Relaxed structures from a DFT study of N on S's site at the S core of the 30° Shockley partial in ZnS (F-43m)

They can include metastable forms and reference structures, such as a clean host or a free molecule. Learned potentials proposed many of the starting structures, and made any amorphous part.

The defect in the dipole's cell (NS287Zn288, charge +2, net moment 1 μB), relaxed in r2SCAN:
576
Lattice="20.4859 -18.6917 0.9476 19.2474 18.6917 -1.1336 0 0 15.2456" pbc="T T T"
Zn 12.671 9.687 -0.464
Zn 25.914 9.806 -0.531
S 12.695 12.039 -0.463
S 25.93 12.115 -0.488
S 21.552 5.837 -0.365
Zn 17.098 6.571 -0.365
Zn 23.734 6.652 -0.427
S 17.093 8.91 -0.4
S 23.725 8.972 -0.446
Zn 19.297 9.704 -0.397
S 19.314 12.039 -0.38
Zn 14.915 12.802 -0.392
Zn 21.517 12.836 -0.41
Zn 21.613 3.512 -0.279
S 21.564 15.169 -0.348
Zn 17.191 15.936 -0.307
S 24.021 -0.4 -0.071
Zn 19.625 0.387 -0.091
Zn 26.152 0.445 -0.106
S 22.006 -3.503 0.1
Zn 17.575 -2.744 0.105
Zn 24.201 -2.738 0.116
Zn 13.066 0.359 0.148
S 15.398 -3.541 0.182
S 28.753 -3.44 0.217
Zn 15.443 -5.87 0.26
Zn 28.739 -5.824 0.304
S 13.259 -6.653 0.363
Zn 30.995 -2.772 0.537
Zn 8.813 -5.512 0.567
N 8.827 -3.561 0.613
S 35.451 -3.543 0.623
Zn 10.681 -3.058 0.563
Zn 4.528 -2.743 0.728
S 4.618 -0.391 0.814
S 31.183 -0.395 0.807
S 37.788 -0.413 0.753
Zn 35.617 0.383 0.8
Zn 2.444 0.403 0.888
Zn 8.867 0.448 0.863
S 35.752 2.712 0.981
S 9.287 2.726 1.15
Zn 4.834 3.51 1.062
Zn 31.468 3.612 1.111
S 31.44 5.908 1.181
Zn 7.106 6.616 1.218
S 10.957 -0.604 1.258
Zn 29.257 0.634 1.315
S 29.253 2.879 1.346
Zn 11.546 3.411 1.444
S 11.553 5.764 1.404
Zn 27.013 6.696 1.351
S 13.775 8.903 1.449
S 27.001 8.999 1.364
Zn 24.8 12.862 1.405
S 18.234 5.821 1.548
S 24.846 5.861 1.477
Zn 13.767 6.555 1.491
Zn 20.431 6.61 1.537
S 20.41 8.937 1.507
Zn 15.987 9.685 1.501
Zn 22.606 9.735 1.462
S 16.011 12.028 1.514
S 22.607 12.059 1.489
Zn 18.222 12.816 1.529
S 16.115 2.699 1.604
S 22.727 2.718 1.636
Zn 18.311 3.494 1.631
Zn 24.881 3.547 1.554
S 18.276 15.156 1.593
Zn 20.49 15.956 1.568
S 20.72 -0.4 1.841
S 27.326 -0.38 1.827
Zn 16.427 0.392 1.839
Zn 22.891 0.396 1.817
S 14.291 -0.465 1.927
S 23.097 -15.952 2.01
S 18.682 -3.509 2.024
S 25.358 -3.485 2.04
Zn 20.873 -2.733 1.994
Zn 18.713 -15.177 2.054
S 18.765 -12.846 2.128
S 25.377 -12.84 2.098
Zn 20.97 -12.058 2.095
S 20.988 -9.721 2.122
Zn 23.193 -8.946 2.121
S 23.188 -6.602 2.093
Zn 18.747 -5.844 2.102
Zn 25.391 -5.838 2.125
Zn 14.293 -2.806 2.086
Zn 27.568 -2.748 2.086
Zn 14.405 -12.033 2.215
S 27.621 -9.725 2.178
Zn 16.582 -8.947 2.176
S 16.553 -6.62 2.171
S 29.852 -6.607 2.227
Zn 7.918 -2.911 2.211
S 14.381 -9.719 2.262
Zn 29.836 -8.973 2.275
Zn 12.147 -5.991 2.303
S 12.158 -3.689 2.255
Zn 9.943 -8.903 2.373
S 9.916 -6.596 2.395
Zn 32.078 -5.879 2.385
S 32.117 -3.518 2.446
Zn 34.36 -2.769 2.532
S 5.635 -3.514 2.598
S 7.757 -0.483 2.646
S 34.49 -0.421 2.695
Zn 32.359 0.433 2.735
Zn 38.902 0.388 2.664
S 1.351 -0.393 2.799
Zn 5.643 0.403 2.753
Zn 34.699 3.525 2.896
S 5.928 2.733 2.978
S 32.483 2.743 3
Zn 8.157 3.502 3.045
S 8.213 5.836 3.137
Zn 30.339 6.696 3.098
S 28.136 5.933 3.246
S 10.456 8.922 3.247
Zn 28.115 3.646 3.264
Zn 10.441 6.565 3.293
Zn 12.671 9.686 3.348
Zn 25.896 9.768 3.279
S 12.695 12.038 3.348
S 25.895 12.081 3.311
S 11.052 -0.582 3.376
S 12.769 2.664 3.387
S 14.906 5.805 3.408
S 21.546 5.832 3.447
Zn 17.114 6.587 3.448
Zn 23.728 6.639 3.386
S 17.099 8.922 3.411
S 23.709 8.958 3.366
Zn 19.303 9.711 3.414
S 19.318 12.045 3.432
Zn 14.916 12.802 3.419
Zn 21.521 12.842 3.4
S 26.003 2.749 3.465
Zn 14.976 3.476 3.487
Zn 21.61 3.508 3.534
S 21.585 15.175 3.458
Zn 17.19 15.936 3.504
S 19.43 2.71 3.555
S 24.021 -0.4 3.738
Zn 19.619 0.387 3.745
Zn 26.152 0.444 3.704
S 17.441 -0.406 3.79
Zn 13.171 0.392 3.751
Zn 22.002 -15.172 3.921
S 22.005 -3.503 3.91
Zn 17.57 -2.738 3.926
Zn 24.2 -2.738 3.927
S 19.791 -15.967 3.952
S 22.065 -12.835 3.996
Zn 17.681 -12.057 4.041
Zn 24.276 -12.059 4.005
S 24.304 -9.714 4.029
Zn 19.882 -8.948 4.029
S 19.863 -6.613 4.008
S 26.526 -6.587 4.042
Zn 22.061 -5.842 3.992
S 15.383 -3.525 4.021
S 28.753 -3.44 4.03
S 15.476 -12.845 4.108
S 17.682 -9.728 4.076
Zn 26.513 -8.943 4.076
Zn 15.443 -5.857 4.083
Zn 28.739 -5.824 4.116
Zn 11.034 -2.932 4.109
Zn 13.277 -8.964 4.188
S 13.259 -6.647 4.225
S 11.062 -9.688 4.27
Zn 8.853 -5.85 4.335
S 8.828 -3.524 4.33
Zn 30.996 -2.771 4.35
S 35.451 -3.544 4.435
Zn 8.901 0.403 4.433
Zn 4.556 -2.731 4.509
S 31.183 -0.395 4.62
S 37.788 -0.412 4.562
Zn 35.617 0.385 4.61
S 4.612 -0.389 4.673
Zn 2.436 0.403 4.724
S 35.751 2.715 4.793
S 9.331 2.657 4.928
Zn 4.824 3.517 4.883
Zn 31.466 3.611 4.922
S 31.438 5.908 4.989
Zn 7.103 6.622 5.036
Zn 29.255 0.632 5.127
S 29.251 2.877 5.157
Zn 11.582 3.394 5.247
S 11.557 5.753 5.213
Zn 27.016 6.694 5.163
S 27.008 9 5.175
Zn 24.812 12.858 5.228
S 24.848 5.86 5.288
Zn 13.768 6.554 5.304
S 13.775 8.903 5.261
S 20.408 8.936 5.319
Zn 15.986 9.686 5.314
Zn 22.603 9.736 5.276
S 16.011 12.029 5.326
S 22.613 12.064 5.3
Zn 18.222 12.816 5.341
S 16.099 2.698 5.421
S 22.73 2.718 5.448
Zn 18.3 3.483 5.448
Zn 24.883 3.546 5.366
S 18.231 5.814 5.361
Zn 20.427 6.607 5.351
S 18.279 15.155 5.401
Zn 20.493 15.952 5.372
S 27.323 -0.381 5.639
Zn 22.901 0.396 5.63
S 14.068 -0.411 5.741
S 20.735 -0.404 5.655
Zn 16.279 0.377 5.662
S 23.092 -15.952 5.824
S 18.685 -3.512 5.836
Zn 20.875 -2.737 5.807
Zn 18.712 -15.176 5.865
S 18.763 -12.844 5.941
S 25.375 -12.835 5.913
Zn 20.969 -12.056 5.906
S 20.986 -9.719 5.934
Zn 23.192 -8.945 5.931
S 23.185 -6.601 5.905
Zn 18.751 -5.845 5.915
Zn 25.39 -5.839 5.937
S 25.355 -3.485 5.852
Zn 14.263 -2.749 5.913
Zn 27.566 -2.748 5.898
Zn 14.406 -12.045 6.028
S 27.621 -9.722 5.99
Zn 16.585 -8.948 5.988
S 16.557 -6.621 5.983
S 29.853 -6.606 6.039
S 14.389 -9.733 6.076
Zn 29.837 -8.971 6.087
Zn 12.128 -5.838 6.115
S 12.069 -3.489 6.103
Zn 9.963 -8.925 6.197
S 9.939 -6.609 6.246
Zn 32.08 -5.878 6.197
S 32.119 -3.517 6.258
Zn 34.363 -2.768 6.344
Zn 7.816 -2.743 6.304
S 5.609 -3.504 6.425
S 7.986 -0.397 6.429
S 34.493 -0.419 6.506
Zn 5.775 0.393 6.55
Zn 32.362 0.435 6.548
Zn 38.891 0.389 6.478
S 1.335 -0.398 6.617
Zn 34.699 3.527 6.711
S 5.952 2.729 6.777
S 32.482 2.747 6.813
Zn 8.185 3.474 6.834
S 8.222 5.82 6.933
Zn 30.341 6.686 6.913
Zn 28.114 3.643 7.076
S 28.135 5.931 7.059
Zn 10.445 6.562 7.101
S 10.458 8.92 7.057
Zn 25.894 9.756 7.092
S 25.886 12.071 7.131
S 12.739 2.653 7.211
S 14.899 5.795 7.222
Zn 23.727 6.636 7.197
S 17.096 8.918 7.222
S 23.706 8.955 7.177
Zn 12.672 9.687 7.16
Zn 19.3 9.709 7.226
S 12.696 12.04 7.16
S 19.318 12.044 7.242
Zn 14.917 12.803 7.232
Zn 21.521 12.839 7.213
S 26.002 2.747 7.278
Zn 14.952 3.459 7.307
Zn 21.609 3.506 7.345
S 21.545 5.83 7.258
Zn 17.107 6.582 7.259
S 21.572 15.173 7.272
Zn 17.198 15.935 7.317
S 19.43 2.71 7.365
Zn 19.606 0.385 7.535
Zn 26.151 0.443 7.518
S 17.428 -0.406 7.557
S 24.019 -0.401 7.554
Zn 21.999 -15.17 7.734
S 22.001 -3.503 7.726
Zn 17.561 -2.737 7.732
Zn 24.198 -2.739 7.74
Zn 13.006 0.367 7.69
S 19.789 -15.967 7.763
S 22.065 -12.834 7.807
Zn 24.274 -12.054 7.818
S 24.305 -9.711 7.839
Zn 19.881 -8.947 7.843
S 19.86 -6.611 7.825
Zn 22.059 -5.843 7.806
S 15.376 -3.518 7.816
S 28.754 -3.441 7.84
S 15.474 -12.842 7.927
Zn 17.68 -12.055 7.855
S 17.679 -9.725 7.892
Zn 26.515 -8.943 7.889
S 26.527 -6.587 7.853
Zn 15.44 -5.848 7.887
Zn 28.74 -5.825 7.928
Zn 13.277 -8.953 7.981
S 13.252 -6.635 7.992
S 11.068 -9.699 8.093
Zn 11.009 -2.83 8.105
Zn 8.836 -5.862 8.177
S 8.817 -3.544 8.241
S 35.456 -3.542 8.246
Zn 30.995 -2.772 8.16
Zn 4.529 -2.72 8.348
S 11.023 -0.554 8.424
S 4.639 -0.38 8.443
S 31.183 -0.394 8.429
S 37.792 -0.414 8.38
Zn 8.948 0.409 8.438
Zn 35.62 0.382 8.424
Zn 2.454 0.403 8.515
S 35.754 2.712 8.604
Zn 4.834 3.517 8.684
Zn 31.467 3.617 8.736
S 9.295 2.712 8.765
S 31.438 5.914 8.809
Zn 7.114 6.607 8.838
Zn 29.257 0.635 8.938
S 29.253 2.88 8.97
S 11.556 5.763 9.027
Zn 27.012 6.687 8.977
S 27.001 8.991 8.99
Zn 11.553 3.4 9.063
S 24.843 5.856 9.101
Zn 13.767 6.557 9.115
S 13.777 8.906 9.073
S 20.408 8.937 9.131
Zn 15.988 9.687 9.126
Zn 22.603 9.734 9.09
S 16.014 12.031 9.137
S 22.607 12.059 9.113
Zn 24.805 12.852 9.055
S 16.114 2.705 9.23
Zn 24.878 3.542 9.179
S 18.235 5.822 9.172
Zn 20.43 6.609 9.162
Zn 18.226 12.818 9.154
S 18.287 15.158 9.217
Zn 20.505 15.957 9.199
S 22.724 2.715 9.261
Zn 18.306 3.494 9.258
Zn 22.883 0.393 9.44
S 20.71 -0.401 9.464
S 27.326 -0.38 9.45
Zn 16.373 0.386 9.472
S 23.1 -15.952 9.63
Zn 20.862 -2.733 9.618
S 14.23 -0.428 9.554
Zn 18.715 -15.178 9.678
S 25.38 -12.834 9.718
Zn 20.972 -12.058 9.719
S 20.989 -9.722 9.744
Zn 23.194 -8.947 9.744
S 23.188 -6.603 9.715
Zn 18.74 -5.838 9.727
Zn 25.391 -5.839 9.748
S 18.668 -3.504 9.651
S 25.358 -3.485 9.662
Zn 14.284 -2.757 9.742
Zn 27.568 -2.748 9.708
S 18.766 -12.846 9.75
Zn 14.401 -12.024 9.84
S 27.624 -9.731 9.799
Zn 16.576 -8.937 9.801
S 16.542 -6.608 9.798
S 14.374 -9.707 9.89
Zn 29.838 -8.976 9.898
S 29.853 -6.609 9.85
Zn 12.157 -5.94 9.934
S 12.152 -3.642 9.943
Zn 9.956 -8.942 10.02
Zn 32.079 -5.879 10.008
S 9.94 -6.633 10.066
S 32.118 -3.518 10.068
S 5.582 -3.514 10.249
Zn 34.362 -2.769 10.154
Zn 7.777 -2.73 10.204
S 7.82 -0.39 10.301
S 34.49 -0.421 10.317
Zn 38.914 0.386 10.289
S 1.367 -0.393 10.428
Zn 5.674 0.417 10.387
Zn 32.36 0.433 10.357
Zn 34.7 3.526 10.518
S 5.926 2.746 10.598
S 32.483 2.744 10.622
Zn 8.165 3.485 10.665
Zn 30.339 6.7 10.733
S 8.216 5.829 10.757
Zn 28.115 3.647 10.889
S 28.136 5.935 10.873
Zn 10.442 6.56 10.916
S 10.457 8.92 10.871
Zn 25.894 9.766 10.908
S 25.892 12.077 10.947
S 12.758 2.666 11.014
S 14.905 5.804 11.032
Zn 23.727 6.637 11.01
S 17.1 8.922 11.035
S 23.708 8.956 10.99
Zn 12.671 9.685 10.972
Zn 19.304 9.711 11.04
S 12.696 12.038 10.971
Zn 14.916 12.802 11.042
Zn 21.525 12.843 11.03
S 26.003 2.75 11.089
Zn 14.96 3.47 11.108
S 21.545 5.83 11.071
Zn 17.111 6.586 11.071
S 19.321 12.046 11.056
S 21.59 15.176 11.096
Zn 17.192 15.936 11.125
S 19.426 2.709 11.18
Zn 21.606 3.506 11.159
Zn 26.151 0.445 11.326
S 11.011 -0.58 11.433
S 17.425 -0.403 11.414
S 24.02 -0.401 11.358
Zn 13.082 0.371 11.411
Zn 19.603 0.385 11.366
Zn 22.008 -15.175 11.545
S 22.004 -3.504 11.529
Zn 24.199 -2.739 11.548
S 19.796 -15.969 11.574
S 22.068 -12.837 11.618
Zn 24.28 -12.061 11.629
Zn 19.883 -8.948 11.65
S 19.863 -6.613 11.627
Zn 22.061 -5.843 11.613
Zn 17.553 -2.734 11.559
S 15.476 -12.844 11.728
Zn 17.681 -12.057 11.662
S 17.682 -9.728 11.694
S 24.306 -9.716 11.651
Zn 26.516 -8.946 11.696
S 26.527 -6.589 11.663
Zn 15.431 -5.84 11.713
Zn 28.739 -5.825 11.738
S 15.365 -3.509 11.671
S 28.754 -3.441 11.652
Zn 13.271 -8.941 11.818
Zn 11.015 -2.853 11.836
S 11.063 -9.684 11.924
S 13.246 -6.624 11.862
Zn 8.85 -5.848 11.998
Zn 30.996 -2.772 11.971
S 8.823 -3.538 12.099
S 35.453 -3.544 12.056
Zn 4.564 -2.727 12.2
S 31.183 -0.395 12.241
S 37.789 -0.413 12.181
Zn 9.032 0.365 12.191
Zn 35.618 0.384 12.231
S 4.645 -0.385 12.307
Zn 2.462 0.4 12.354
S 35.753 2.714 12.413
Zn 4.83 3.512 12.514
Zn 31.467 3.609 12.546
S 9.306 2.68 12.575
S 31.44 5.905 12.617
Zn 29.255 0.632 12.749
Zn 7.105 6.62 12.653
S 29.252 2.877 12.78
S 11.556 5.75 12.841
Zn 27.018 6.705 12.789
S 27.011 9.009 12.802
Zn 11.549 3.386 12.855
S 24.85 5.864 12.912
Zn 13.765 6.55 12.925
S 13.774 8.899 12.885
S 20.41 8.936 12.944
Zn 15.985 9.683 12.937
Zn 22.607 9.739 12.904
S 16.01 12.027 12.949
S 22.617 12.065 12.926
Zn 24.815 12.874 12.877
S 16.089 2.691 13.045
Zn 24.884 3.551 12.99
S 18.229 5.811 12.984
Zn 20.425 6.606 12.975
Zn 18.221 12.815 12.964
S 18.273 15.153 13.025
Zn 20.487 15.951 13.002
S 22.731 2.72 13.071
Zn 18.291 3.48 13.072
Zn 22.903 0.398 13.25
S 20.738 -0.405 13.27
S 27.323 -0.381 13.261
Zn 16.271 0.367 13.296
S 23.097 -15.954 13.449
Zn 20.879 -2.736 13.426
S 14.068 -0.415 13.416
Zn 18.715 -15.177 13.486
S 25.378 -12.837 13.538
Zn 20.971 -12.058 13.527
S 23.186 -6.602 13.526
Zn 18.752 -5.847 13.535
S 18.692 -3.515 13.454
S 25.356 -3.486 13.473
Zn 27.567 -2.748 13.519
S 18.765 -12.845 13.56
Zn 14.407 -12.046 13.648
S 20.988 -9.72 13.554
S 27.621 -9.722 13.612
Zn 16.587 -8.951 13.607
Zn 23.193 -8.946 13.553
S 16.561 -6.626 13.598
Zn 25.391 -5.84 13.558
Zn 14.217 -2.75 13.572
S 14.392 -9.735 13.692
Zn 29.837 -8.972 13.708
S 29.853 -6.606 13.661
Zn 9.954 -8.875 13.846
Zn 32.079 -5.878 13.819
Zn 12.101 -5.812 13.757
S 12.023 -3.471 13.834
S 9.917 -6.567 13.922
S 32.119 -3.517 13.88
Zn 34.362 -2.769 13.965
S 5.659 -3.497 14.082
S 8.028 -0.446 14.14
S 34.493 -0.42 14.127
Zn 38.891 0.39 14.098
S 1.334 -0.399 14.233
Zn 5.82 0.366 14.199
Zn 32.361 0.432 14.169
Zn 7.965 -2.877 14.259
Zn 34.7 3.524 14.331
S 5.953 2.716 14.408
S 32.484 2.743 14.434
Zn 8.171 3.495 14.459
Zn 30.34 6.691 14.535
S 8.216 5.835 14.563
Zn 28.114 3.646 14.698
S 28.136 5.932 14.682
Zn 10.441 6.566 14.721
S 10.457 8.923 14.681
S 12.705 2.607 14.849
S 14.889 5.776 14.845
S 26.003 2.749 14.9
Zn 14.931 3.437 14.925
S 19.434 2.711 14.986
S 17.454 -0.413 15.175
S 19.789 -15.966 15.386
Zn 22 -15.171 15.357
S 22.065 -12.834 15.43
Zn 24.275 -12.055 15.441
S 19.864 -6.614 15.444
Zn 22.062 -5.843 15.427
S 15.477 -12.845 15.545
Zn 17.682 -12.058 15.475
S 17.682 -9.729 15.511
S 24.304 -9.712 15.463
Zn 19.883 -8.949 15.464
Zn 26.514 -8.943 15.51
S 26.526 -6.587 15.475
Zn 13.28 -8.964 15.598
S 11.07 -9.696 15.716
